Relaxed structures from a DFT study of these cases:
- interstitial P in TaN (P-62m)
- a neutral N vacancy in TaN (P-62m)
- P trapped at a vacancy of N in TaN (P-62m)
- a neutral Ta vacancy in TaN (P-62m); the lowest of the inequivalent Ta sites
- P trapped at a vacancy of Ta in TaN (P-62m); the lowest of the inequivalent Ta sites
- P migration by the interstitial mechanism in TaN (P-62m); at rest P takes a site of N and pushes that atom out

They can include metastable forms, forms that only their symmetry keeps from distorting, and reference structures, such as a clean host or a free molecule. Many lattices were held, and may come from another functional. Learned potentials proposed many of the starting structures, and made any amorphous part.

A supercell (48 N, 1 P and 48 Ta atoms), relaxed in r2SCAN:
97
Lattice="5.2104 -9.0247 0 -5.2104 -9.0247 0 0 0 -11.6517" pbc="T T T"
N -0.663 -13.514 -11.591
Ta 2.768 -13.25 -11.605
N 1.565 -11.594 -11.594
N -1.032 -10.794 -11.641
N 4.201 -10.761 -11.649
N -3.143 -9.07 -11.649
Ta -5.193 -8.996 -11.647
Ta 0.021 -9.038 -11.648
N 2.055 -8.991 -11.648
N -0.978 -7.291 -11.645
N 4.141 -7.245 -11.646
N 1.573 -6.282 -11.649
P -3.537 -6.2 -11.612
N -0.451 -4.486 -11.646
Ta 2.562 -4.5 -11.637
Ta -0.015 -12.009 -10.18
Ta -2.603 -10.556 -10.186
Ta 2.618 -10.486 -10.173
Ta 2.584 -7.513 -10.186
Ta 0.008 -6.02 -10.191
Ta 0.021 -2.977 -10.184
Ta -0.122 -15.021 -10.138
Ta -2.529 -7.643 -10.12
N -0.575 -13.517 -8.71
N 1.58 -11.759 -8.729
N -1.023 -10.791 -8.725
N 4.194 -10.782 -8.726
N -3.169 -9.061 -8.697
Ta -5.205 -9.021 -8.726
Ta 0.016 -9.031 -8.723
N 2.05 -9.015 -8.719
N -0.998 -7.261 -8.707
N 4.166 -7.269 -8.707
N -3.63 -6.289 -8.719
N 1.576 -6.276 -8.731
Ta -2.599 -4.505 -8.735
N -0.554 -4.509 -8.734
Ta 2.593 -4.507 -8.72
N 1.579 -2.743 -8.722
Ta -0.003 -15.046 -7.272
Ta -0.001 -12.022 -7.276
Ta -2.606 -10.545 -7.272
Ta 2.606 -10.53 -7.28
Ta -2.605 -7.519 -7.27
Ta 2.597 -7.513 -7.274
Ta 0.001 -6.017 -7.279
Ta -0.004 -3.002 -7.281
N -0.561 -13.534 -5.826
N 1.585 -11.765 -5.833
N -1.022 -10.794 -5.827
N 4.19 -10.79 -5.832
Ta -5.206 -9.026 -5.827
N -3.164 -9.036 -5.832
Ta 0.008 -9.029 -5.828
N 2.048 -9.022 -5.832
N -1.014 -7.26 -5.832
N 4.184 -7.259 -5.828
N -3.626 -6.282 -5.835
N 1.576 -6.277 -5.828
Ta -2.598 -4.512 -5.844
N -0.558 -4.509 -5.834
Ta 2.603 -4.513 -5.829
N 1.575 -2.749 -5.827
Ta 0.001 -15.048 -4.389
Ta 0 -12.023 -4.38
Ta -2.608 -10.545 -4.381
Ta 2.61 -10.52 -4.384
Ta -2.599 -7.534 -4.397
Ta 2.595 -7.514 -4.383
Ta -0.002 -6.014 -4.376
Ta -0.007 -3.003 -4.374
N -0.619 -13.525 -2.977
N 1.603 -11.7 -2.969
N 4.16 -7.266 -2.954
N -3.609 -6.356 -2.984
Ta -2.6 -4.512 -2.957
N -1.028 -10.8 -2.931
N 4.19 -10.78 -2.92
N -3.166 -9.063 -2.949
Ta -5.207 -9.02 -2.928
Ta 0.012 -9.036 -2.93
N 2.047 -9.008 -2.931
N -0.999 -7.267 -2.945
N 1.569 -6.282 -2.923
N -0.549 -4.51 -2.924
Ta 2.578 -4.511 -2.938
N 1.575 -2.74 -2.927
Ta -0.116 -15.048 -1.504
Ta 0 -12.01 -1.454
Ta -2.6 -10.553 -1.462
Ta 2.603 -10.482 -1.463
Ta -2.541 -7.621 -1.52
Ta 2.578 -7.513 -1.464
Ta -0.002 -6.02 -1.461
Ta 0.009 -2.982 -1.465
N 1.317 -13.545 -1.406
N -3.63 -11.748 0

A supercell (48 N, 1 P and 48 Ta atoms), relaxed in r2SCAN:
97
Lattice="5.2104 -9.0247 0 -5.2104 -9.0247 0 0 0 -11.6517" pbc="T T T"
P -0.753 -13.537 -11.64
Ta 2.587 -13.537 -11.592
N 1.617 -11.67 -11.584
N 4.168 -10.786 -11.645
N -1.028 -10.739 -11.635
N -3.166 -9.038 -11.645
Ta 0.003 -9.004 -11.642
N 2.044 -9.012 -11.644
N -1.043 -7.264 -11.645
N 4.183 -7.311 -11.635
N -3.594 -6.38 -11.584
N 1.493 -6.366 -11.649
N -0.575 -4.513 -11.639
Ta 2.239 -4.513 -11.629
N 1.493 -2.659 -11.649
Ta 0.003 -0.022 -11.642
Ta -2.617 -10.523 -10.188
Ta 2.622 -10.501 -10.173
Ta -2.588 -7.549 -10.173
Ta 2.593 -7.527 -10.188
Ta -0.04 -6.031 -10.182
Ta -0.04 -2.994 -10.182
Ta 0.048 -15.152 -10.136
Ta 0.048 -11.923 -10.136
N -0.554 -13.538 -8.726
N 1.602 -11.755 -8.701
N -1.035 -10.775 -8.713
N 4.187 -10.788 -8.716
Ta -5.204 -9.033 -8.725
N -3.165 -9.036 -8.725
Ta 0.006 -9.018 -8.725
N 2.045 -9.014 -8.725
N -1.023 -7.262 -8.716
N 4.175 -7.276 -8.713
N -3.608 -6.295 -8.701
N 1.575 -6.281 -8.737
Ta -2.599 -4.513 -8.71
N -0.564 -4.513 -8.723
Ta 2.603 -4.513 -8.743
N 1.575 -2.744 -8.737
Ta -0.007 -15.049 -7.27
Ta -0.007 -12.026 -7.27
Ta -2.614 -10.538 -7.277
Ta 2.608 -10.524 -7.272
Ta -2.603 -7.526 -7.272
Ta 2.597 -7.512 -7.277
Ta -0.001 -6.021 -7.279
Ta -0.001 -3.004 -7.279
N -0.566 -13.538 -5.829
N 1.583 -11.764 -5.833
N -1.03 -10.789 -5.828
Ta -5.205 -9.026 -5.827
N -3.165 -9.035 -5.831
Ta 0.005 -9.024 -5.827
N 2.046 -9.015 -5.831
N -1.017 -7.259 -5.831
N 4.181 -7.261 -5.828
N -3.627 -6.286 -5.833
N 1.575 -6.277 -5.827
Ta -2.599 -4.513 -5.839
N -0.558 -4.513 -5.831
Ta 2.602 -4.513 -5.831
N 1.576 -2.749 -5.827
N -1.017 -1.767 -5.831
Ta -0.007 -15.049 -4.389
Ta -0.007 -12.026 -4.389
Ta -2.618 -10.536 -4.378
Ta 2.614 -10.514 -4.391
Ta -2.597 -7.536 -4.391
Ta 2.592 -7.514 -4.378
Ta -0.005 -6.019 -4.373
Ta -0.005 -3.007 -4.373
N -0.629 -13.538 -2.993
N 1.618 -11.697 -2.995
N -1.041 -10.772 -2.954
N 4.169 -7.278 -2.954
N -3.593 -6.353 -2.995
Ta -2.603 -4.513 -2.967
N 4.183 -10.786 -2.932
N -3.167 -9.041 -2.925
Ta 0.003 -9.016 -2.933
N 2.043 -9.009 -2.925
N -1.028 -7.264 -2.932
N 1.568 -6.288 -2.915
N -0.559 -4.513 -2.927
Ta 2.576 -4.513 -2.931
N 1.568 -2.737 -2.915
Ta 0.003 -0.01 -2.933
Ta 0.04 -15.18 -1.504
Ta 0.04 -11.895 -1.504
Ta -2.615 -10.523 -1.457
Ta 2.607 -10.502 -1.46
Ta -2.604 -7.548 -1.46
Ta 2.595 -7.527 -1.457
Ta -0.048 -6.03 -1.463
Ta -0.048 -2.996 -1.463
N 1.269 -13.537 -1.45

A supercell (47 N, 1 P and 48 Ta atoms), relaxed in r2SCAN:
96
Lattice="5.2104 -9.0247 0 -5.2104 -9.0247 0 0 0 -11.6517" pbc="T T T"
Ta 0.021 -15.071 -10.189
Ta 0.013 -12.028 -10.194
Ta 2.583 -10.531 -10.19
Ta -2.599 -7.5 -10.191
Ta 2.613 -7.548 -10.189
Ta -0.01 -6.033 -10.195
Ta -2.535 -10.441 -10.138
Ta -0.123 -3.018 -10.136
N 1.582 -15.308 -8.727
Ta -2.6 -13.539 -8.744
N -0.555 -13.54 -8.739
Ta 2.598 -13.542 -8.726
N 1.578 -11.772 -8.732
N -1 -10.791 -8.712
N 4.165 -10.779 -8.707
Ta -5.204 -9.028 -8.731
N -3.163 -9.002 -8.709
Ta 0.013 -9.019 -8.726
N 2.048 -9.026 -8.726
N -1.02 -7.257 -8.732
N 4.191 -7.265 -8.736
N 1.582 -6.283 -8.74
N -0.572 -4.532 -8.714
N 1.577 -2.738 -8.725
Ta -0.004 -15.047 -7.282
Ta 0.001 -12.034 -7.279
Ta -2.605 -10.535 -7.271
Ta 2.596 -10.532 -7.275
Ta -2.606 -7.51 -7.275
Ta 2.605 -7.516 -7.282
Ta 0.001 -6.026 -7.279
Ta -0.003 -3.006 -7.271
N 1.576 -15.303 -5.827
Ta -2.602 -13.537 -5.827
N -0.56 -13.541 -5.827
N 1.578 -11.772 -5.827
N -1.019 -10.793 -5.827
N 4.183 -10.789 -5.827
Ta -5.208 -9.023 -5.827
N -3.164 -9.022 -5.827
Ta 0.006 -9.022 -5.827
N 2.047 -9.02 -5.827
N -1.021 -7.256 -5.827
N 4.186 -7.258 -5.827
N 1.585 -6.28 -5.827
Ta -2.604 -4.513 -5.827
N -0.561 -4.517 -5.827
N 1.581 -2.747 -5.827
Ta -0.004 -15.047 -4.371
Ta 0.001 -12.034 -4.375
Ta -2.606 -10.535 -4.383
Ta 2.596 -10.532 -4.379
Ta -2.606 -7.51 -4.379
Ta 2.605 -7.516 -4.371
Ta 0.001 -6.026 -4.375
Ta -0.003 -3.006 -4.383
N 1.582 -15.308 -2.927
Ta -2.6 -13.539 -2.91
N -0.555 -13.54 -2.914
Ta 2.598 -13.542 -2.927
N 1.578 -11.772 -2.922
N -1 -10.791 -2.942
N 4.164 -10.779 -2.947
Ta -5.204 -9.028 -2.923
N -3.163 -9.001 -2.945
Ta 0.013 -9.019 -2.927
N 2.048 -9.027 -2.927
N -1.021 -7.257 -2.921
N 4.191 -7.265 -2.918
N 1.582 -6.283 -2.914
N -0.572 -4.533 -2.94
N 1.577 -2.738 -2.929
Ta 0.021 -15.071 -1.465
Ta 0.012 -12.028 -1.46
Ta 2.583 -10.531 -1.464
Ta -2.535 -10.441 -1.516
Ta -2.599 -7.5 -1.463
Ta 2.613 -7.548 -1.464
Ta -0.01 -6.033 -1.459
Ta -0.123 -3.018 -1.517
Ta -2.443 -13.807 -0.001
N -0.455 -13.565 -0.001
Ta 2.588 -13.55 -0.001
N 1.582 -11.771 -0.001
N -0.977 -10.762 -0.001
N 4.142 -10.796 -0.001
Ta -5.189 -9.054 -0.001
N -3.138 -8.991 -0.001
Ta 0.023 -9.012 -0.001
N 2.055 -9.04 -0.001
N -1.024 -7.258 -0.001
N 4.202 -7.286 -0.001
N 1.556 -6.38 -0.001
N -3.621 -6.297 -0.001
N -0.609 -4.538 -0.001
P 1.638 -2.852 -0.001

A supercell (48 N, 1 P and 47 Ta atoms), relaxed in r2SCAN:
96
Lattice="5.2104 -9.0247 0 -5.2104 -9.0247 0 0 0 -11.6517" pbc="T T T"
N 1.587 -15.298 -11.648
N 2.038 -9.025 -11.649
N 1.587 -2.752 -11.648
P -5.207 -9.027 -11.125
Ta 0.011 -15.047 -10.195
Ta -0.002 -12.03 -10.202
Ta -2.615 -10.541 -10.194
Ta 2.6 -10.521 -10.195
Ta -2.616 -7.509 -10.194
Ta 2.6 -7.53 -10.195
Ta -0.002 -6.02 -10.201
Ta 0.011 -3.004 -10.195
N 1.586 -15.299 -8.738
Ta -2.6 -13.541 -8.74
N -0.559 -13.538 -8.742
N 1.582 -11.769 -8.743
N -1.024 -10.793 -8.741
N 4.187 -10.793 -8.741
Ta -5.207 -9.025 -8.691
N -3.166 -9.025 -8.74
Ta 0 -9.025 -8.742
N 2.039 -9.025 -8.737
N -1.024 -7.257 -8.742
N 4.187 -7.257 -8.741
N 1.582 -6.281 -8.742
Ta -2.6 -4.51 -8.74
N -0.559 -4.513 -8.742
N 1.586 -2.751 -8.738
Ta -0.002 -15.044 -7.283
Ta -0.001 -12.03 -7.284
Ta -2.605 -10.533 -7.283
Ta 2.605 -10.534 -7.284
Ta -2.605 -7.517 -7.283
Ta 2.605 -7.516 -7.284
Ta -0.001 -6.02 -7.284
Ta -0.002 -3.007 -7.283
N 1.582 -15.304 -5.825
Ta -2.602 -13.538 -5.826
N -0.56 -13.535 -5.826
N 1.579 -11.771 -5.826
N -1.022 -10.793 -5.826
N 4.184 -10.798 -5.82
Ta -5.207 -9.025 -5.785
N -3.16 -9.025 -5.82
Ta 0.003 -9.025 -5.826
N 2.044 -9.025 -5.826
N -1.022 -7.258 -5.826
N 4.184 -7.252 -5.821
N 1.579 -6.279 -5.826
Ta -2.602 -4.512 -5.826
N -0.561 -4.515 -5.825
N 1.582 -2.746 -5.825
Ta -0.005 -15.04 -4.368
Ta -0.002 -12.029 -4.37
Ta -2.602 -10.533 -4.368
Ta 2.602 -10.539 -4.368
Ta -2.601 -7.517 -4.368
Ta 2.602 -7.511 -4.368
Ta -0.002 -6.021 -4.37
Ta -0.005 -3.01 -4.368
Ta -5.206 -9.025 -2.994
N 1.586 -15.296 -2.925
Ta -2.599 -13.543 -2.919
N -0.558 -13.538 -2.914
N 1.582 -11.768 -2.914
N -1.024 -10.793 -2.915
N 4.197 -10.775 -2.914
N -3.184 -9.025 -2.914
Ta -0.001 -9.025 -2.919
N 2.037 -9.025 -2.925
N -1.024 -7.257 -2.915
N 4.197 -7.275 -2.914
N 1.582 -6.282 -2.914
Ta -2.599 -4.507 -2.919
N -0.558 -4.512 -2.914
N 1.587 -2.753 -2.925
Ta 0.017 -15.066 -1.463
Ta -0.001 -12.031 -1.454
Ta -2.633 -10.538 -1.462
Ta 2.612 -10.506 -1.462
Ta -2.633 -7.511 -1.463
Ta 2.612 -7.544 -1.462
Ta -0.001 -6.019 -1.455
Ta 0.017 -2.983 -1.462
Ta -2.594 -13.551 -0.001
N -0.551 -13.554 -0.002
N 1.593 -11.755 -0.001
N -1.041 -10.792 -0.001
N 4.347 -10.518 0
N -3.481 -9.025 -0.001
Ta -0.012 -9.025 0
N 4.348 -7.534 0
N -1.041 -7.258 -0.001
N 1.593 -6.295 -0.001
Ta -2.594 -4.5 -0.001
N -0.551 -4.496 -0.001
